o-Hf0.5Zr0.5O2 layer with TiN(111) contacts on both sides and a surplus of 5.6 O atoms per nm², N atom (bonded to 3 Ti at 2.07 to 2.24 Å and 2 Hf at 2.09 to 2.23 Å; 0.0 Å from the defect's centre; 1.5 Å outside the electrode's outer plane that the polarization points towards) at an O vacancy (1.5 Å outside the electrode's outer plane that the polarization points towards) in a stack | r2SCAN (remark: one small model of the interface; the oxide has a head-to-head domain wall; includes a wider rearrangement of the stack; atoms move off their sites) | ground-state atoms-in-molecules (AIM) charge on N: -1.85 e
amorphous GaZnO_x (Ga/Zn = 1/2), O atom (bonded to 1 Ga and 3 Zn at 1.88 to 2.15 Å) (the higher in coupling of 2 such), non-defective cell, melt-quench realization 3 | LAK on r2SCAN geometries (remark: such values missed their lab check; a learned potential made the glass) | C_Q (e²qQ/h) of ¹⁷O: -2.07 MHz
a free-standing (0001) film of 6 cation layers cut from wurtzite (P63mc) ZnO, 2×2 cell, with 4 × (F⁻ added on the positive face and H⁺ added on the negative face) per 36 Å² cell | PBEsol on r2SCAN+rVV10 geometries (remark: not checked against measurements; the relaxation didn't fully converge; unsure, as the film's gap is nearly or fully closed in r2SCAN+rVV10; without spin, though a triplet is lower in r2SCAN+rVV10; includes the effect of the field from its faces' net charge) | slab energy in excess of the bulk crystal and free HF at 0 K, divided by the total area of both surfaces: 0.894 J/m2 | total energy minus the energies of bulk wurtzite (B4, P63mc) and isolated HF at 0 K: 168.0 meV per cation
thermal ALD of Ir on Ir(111) using Ir(hfac)(CO)2 followed by (CH3)2NNH2, doses: 10 Pa for 2 s then 100 Pa for 10 s, with 5 s purges, hfac: hexafluoroacetylacetonate | a mean-field microkinetic model on optB88-vdW//rev-vdW-DF2 (worse than guessing on published processes) (remark: this model missed its lab check; the model has no sink for the precursor's carbon, so any that stays limits growth; no growth of Ir, with solid C favoured; that may be false, as this functional puts deposition too far uphill) | net Ir atom uptake per ALD cycle at 100 °C: 0.00 atoms/nm² | net Ir atom uptake per ALD cycle at 200 °C: 0.00 atoms/nm²
β-Si3N4(0001) with 6.0 Si-H and 6.0 NH per nm², etch step (*N)2(*NH)SiH + HCl(g) → (*N)(*NH)SiHCl + *NH (HCl breaking the Si-N back bond (to *N)), 1.50 nm² cell | transition-state theory on r2SCAN+rVV10 (remark: this method missed its lab check on barriers) | log₁₀[r(1 Torr, 25 °C)/s⁻¹] for reaction from the gas phase (r per free site): -15.3 | log₁₀[r(1 Torr, 250 °C)/s⁻¹] for reaction from the gas phase (r per free site): -7.7 | log₁₀[r(1 Torr, 600 °C)/s⁻¹] for reaction from the gas phase (r per free site): -3.6 | log10 k (k in s⁻¹, reaction from the adsorbed state, 25 °C): -10.9 | log10 k (k in s⁻¹, reaction from the adsorbed state, 250 °C): -1.1 | log10 k (k in s⁻¹, reaction from the adsorbed state, 600 °C): 4.1
(101) face of α-cristobalite (SiO2) bearing 4.9 single silanols (≡Si–OH) per square nanometre, reaction O-Sn(tBu)(NMe2)2* + NH3 → O-Sn(tBu)(NH2)(NMe2)* + HNMe2 (co-reactant's ligand exchange; following O-H* + Sn(tBu)(NMe2)3 → O-Sn(tBu)(NMe2)2* + HNMe2; the grafted Sn is bonded to one O of the surface), computational cell spanning 1.63 nm^2 | r2SCAN+rVV10 (remark: this method missed its lab check on barriers; a lower path may exist) | barrier height ΔE‡ referenced to the adsorbed reactant state: 0.76 eV | barrier height measured from the separated reactants: 0.09 eV | backward activation energy from the adsorbed product complex: 0.55 eV
amorphous oxide with a metal composition of In:Ga:Zn = 1:3:2, Zn atom (bonded to 4 O at 1.89 to 1.98 Å), non-defective cell, melt-quench realization 6 | r2SCAN with semicore states (remark: such values missed their lab check; a learned potential made the glass) | QCC C_Q for Zn-67: 22.8 MHz
clean Ni(111), ordered monolayer of the sulfonic acid C4H10O3S (R-SO3H → RSO3* + ½ H2, R = butyl), 4.81 × 10¹⁴ molecules/cm², 1 per cell | rev-vdW-DF2 (remark: not checked against measurements; uncertain by about 0.2 μB) | change in the ferromagnetic slab's spin magnetic moment on monolayer formation: 0.2 μB per molecule
the gas-phase ion-pair formation e⁻ + SiMe2(NMe2) → SiMe2⁻ + NMe2⁺ (rearranged) + e⁻ | B2GP-PLYP-D3(BJ)//ωB97X-D3(BJ) (remark: not checked against measurements) | 0 K thermochemical limit for the reaction: 8.28 eV
SiH2I2* dissociation to SiH2I* + I* on the (111) face of Si-terminated CoSi2 carrying 1.3 ⁱPr-amd per nm², 1.49 nm² cell, iPr-amd: N,N'-diisopropylacetamidinate | rev-vdW-DF2 (remark: this method missed its lab check on clean surfaces' barriers; the clean surface's cell may differ in width; it binds differently on the clean surface) | transition-state energy relative to that on the clean surface, both referenced to the gas phase: -0.01 eV
amorphous InGaO_x (In/Ga = 2/1), Ga atom (bonded to 5 O at 1.85 to 2.00 Å), non-defective cell, melt-quench realization 3 | LAK on r2SCAN geometries (remark: such values missed their lab check; a learned potential made the glass) | ⁷¹Ga quadrupolar coupling constant C_Q: -16.5 MHz
Ru diffusion along the bcc Mo Σ3[1-10](111) STGB | r2SCAN (remark: this method missed its lab check) | total activation energy for diffusion along [1-10]: 2.17 eV | total activation energy for diffusion along [11-2]: 2.17 eV | change in diffusion activation energy from bulk to boundary (direction of lowest activation energy): -1.76 eV | activation energy in the easiest direction minus the bulk value, plus the segregation energy: -2.93 eV
baddeleyite (zirconia), substitutional chlorine impurity at the oxygen site, defect charge 0, O site with CN = 3, C1 point symmetry | r2SCAN | mean separation of the defect's chlorine atom from 2 neighbouring zirconium atoms: 2.437 Å | total spin magnetic moment: 1 μ_B
Ge(111):F, reaction H(g) + F* → HF(g) (abstraction by a radical) at a surface Ge atom, 1.25 nm² simulation cell | transition-state theory on RPBE//r2SCAN+rVV10 (remark: r2SCAN+rVV10 missed its lab check on barriers) | log10 of the gas-surface reaction rate in s⁻¹ per free site at a reactant gas pressure of 1 Torr and 300 °C: 3.6 | log10 of the gas-surface reaction rate in s⁻¹ per free site at a reactant gas pressure of 1 Torr and 400 °C: 4.0 | log10 of the gas-surface reaction rate in s⁻¹ per free site at a reactant gas pressure of 1 Torr and 500 °C: 4.3
reaction CHC(O)CHC(O)O* + O* → CC(O)CHC(O)O* + OH* on the Pt(111) surface | RPBE//rev-vdW-DF2 (remark: not checked against measurements) | reaction energy E_rxn, non-interacting separate adsorbates: 0.01 eV
zinc-blende GaSb [F-43m], Bi on Ga's site | r2SCAN+rVV10 | Bi–Sb nearest-neighbour bond length for charge 0: 2.97 Å | Bi off-site displacement, q = 0: 0.65 Å
silicon (100)-(2×1) surface with one OH group and one hydrogen atom per dimer and the groups lined up on one side of the row, band of the Si-O stretch of OH bonded to Si (one mode per cell) at the reacting site after the step O-H* + MoO2Cl2 → O-MoO2Cl* + HCl, slab model with a cell area of 1.2 nm² | PBEsol (remark: the product may have lower forms) | average length of the bonds undergoing the stretching vibration: 1.690 Å
ruthenium (Ru) [P63/mmc, No. 194], ordered alloy with P substituting for 1 of 16 Ru atoms, neutral Ru15P cell of symmetry Pm, in tension along [0001], other stresses relaxed | r2SCAN (remark: run without spin, though a magnetic state lies lower at the highest stress; the cell distorts with no load, and only one orientation of that was followed) | strain perpendicular to both the pulling direction and [2-1-10] at 10.6% axial extension: -1.9 % | strain perpendicular to both the pulling direction and [2-1-10] at 11.2% axial extension: -2.1 % | strain perpendicular to both the pulling direction and [2-1-10] at 12.5% axial extension: -2.3 %
InAlP2 [P-4m2, No. 115], substitutional tin impurity at the phosphorus site | HSE06 (remark: not checked against measurements) | E(+/0) - E_VBM: 0.48 eV | E_CBM - E(+/0): 1.79 eV | E(0/-) - E_VBM: 0.90 eV | E_CBM - E(0/-): 1.36 eV
a bilayer of PtSSe (S-Pt-Se from the bottom) on ZrS2 in AbC BcA stacking, sites lettered from the bottom, anions in capitals, strained to a common lattice | optB86b-vdW (remark: not checked against measurements) | change in electrostatic potential from the bottom vacuum to the top vacuum: 711.0 mV | interlayer shear frequency ω_S in the rigid-layer model: 13.7 cm-1 | layer-breathing phonon frequency with the layers treated as rigid: 33.7 cm-1
outward sulfur transport at the (0001)-oriented titanium surface, areal density 1.9 S atoms/nm², from the strongest binding site no more than 2.15 Å below the surface to the strongest one on it | r2SCAN+rVV10 on rescaled rev-vdW-DF2 geometries (remark: not checked against measurements; magnetic, but relaxed without spin; a whole plane shifted sideways, so it may depend on the slab's size) | overall ΔE‡ (no ZPE correction): 0.24 eV
polar orthorhombic (Pca21) Hf0.5Zr0.5O2 with Ho on 6.25% of the cation sites and compensating vacancies on 1.56% of the O sites, zero stress, one Hf15Zr15Ho2O63 SQS supercell, coherent switching, oxygen moving across the cation planes, Pbcm pathway | r2SCAN+rVV10 (remark: 4f levels left out) | volume per cation at the transition state: 33.12 Å3 | calculated bandgap energy (at the transition state): 3.80 eV
1L-HfSe2 on polar 1L-Al2Se3 (α-In2Se3 type), 1×1 stacked on 1×1, lattice mismatch accommodated by straining the polar layer, polarized away from HfSe2 with its sixfold-coordinated side in contact | rev-vdW-DF2 (remark: not checked against measurements) | out-of-plane electrostatic potential difference Δφ, vacuum above minus below: -1.799 V
cubic strontium titanate, substitutional gallium impurity at the titanium site, using elemental reference phases for the atomic chemical potentials | HSE06 (remark: a hybrid suits this metal reservoir poorly; not checked against measurements) | defect formation energy at the valence band maximum (q = +1): 5.56 eV
gas-phase reaction between TaF5 and GeH3 yielding TaF4 and GeH3F by abstraction | r2SCAN-D4//ωB97X-D3(BJ) (remark: the same calculation in ωB97M-V missed its lab check on activation energies; the saddle lies below the separated products; strong spin-orbit coupling is left out) | enthalpy barrier at 298 K with respect to the free reactants on the doublet potential energy surface: 35.9 kJ/mol
N_O defect near the interface between amorphous HfO2 and the amorphous InGaZn4O7 beneath it, 0.2 Å from interface 2 in a-InGaZn4O7, coordinated by 2 Hf and 1 Zn | HSE06 (remark: one site in one model; includes a wider rearrangement of the stack; not converged with the cell's size; this method missed its lab check; includes rebonding) | vertical CTL (+5 → +4) referenced to the VBM of a-InGaZn4O7: 2.85 eV | Franck-Condon relaxation energy in charge state +4 after the vertical transition from +5: 1.84 eV | ΔQ between the relaxed geometries of charge states +5 and +4: 15.5 amu^½ Å
clean InP(110) surface, surface In atom (bonded to 3 P, and to O of the adsorbate; 0.5 Å below the adsorbate-free surface's top heavy atom) beside intact adsorbed H2O, coverage = 0.68/nm2 | r2SCAN+rVV10 | internuclear distance of the indium-phosphorus bond: 2.53 Å | substrate–adsorbate bond distance d(In–O): 2.35 Å
monoclinic hafnium oxide [P21/c, No. 14], substitutional aluminum impurity at the hafnium site neighboring a substitutional aluminum impurity at the hafnium site, spin magnetic moments of 2 and 1 μB in charge states +2 and +1, respectively | DD-r2SCAN (remark: the same atoms are lower as another defect; from an extrapolated curve; such values missed their lab check) | relaxation energy in charge state +2, from the equilibrium geometry of charge state +1: 1.36 eV | Huang–Rhys S of the final charge state +2 after a vertical transition at the geometry of charge state +1: 37
Ce-substituted rutile GeO2 (P42/mnm) ([Ce] = 2.2×10²¹ cm⁻³, 6.25% of Ge sites), periodic array of neutral dopants, at the undoped r2SCAN lattice, a competing form, site symmetry mm2 | r2SCAN (remark: not checked against measurements) | energy relative to the preferred form with site symmetry mmm: -0.010 eV | mean NN distance d_NN of Ce: 2.133 Å | shortest Ce nearest-neighbor distance: 2.098 Å | longest Ce nearest-neighbor bond length: 2.168 Å | shift of Ce away from its nominal lattice site: 0.19 Å
wurtzite AlN [P63mc], Ru on Al's site, charge +2, spin 1/2, about Cs symmetry, nucleus: Ru with 4 N at 1.86 to 1.96 Å, part of the defect and with the most spin | PBEsol on HSE06 geometries (remark: not checked against measurements) | quadrupolar coupling constant of ruthenium-101: 162 MHz
diffusion of the interstitial N along the coincidence interface of RuAl(110) with Si-terminated 3C-SiC(111), 13:20 heterointerface supercell, azimuthal angle 16.1°, misfit strain of 0.8% and -1.3% accommodated in SiC | RPBE (remark: the same calculation in r2SCAN missed its lab check; an idealized interface) | defect segregation energy with respect to bulk RuAl (negative = bound): -1.28 eV
bixbyite In2O3 [Ia-3], interstitial Na, charge +1, no free-carrier scattering, 1e20 defects/cm³ | r2SCAN + T-matrix and Boltzmann transport (remark: this method missed its lab check on dopants that give free carriers; the defect's scattering is probably a little low) | κ_ph at T = 200 K: 20.3 W/m·K | κ_ph at T = 400 K: 9.08 W/m·K | κ_ph at T = 600 K: 6.10 W/m·K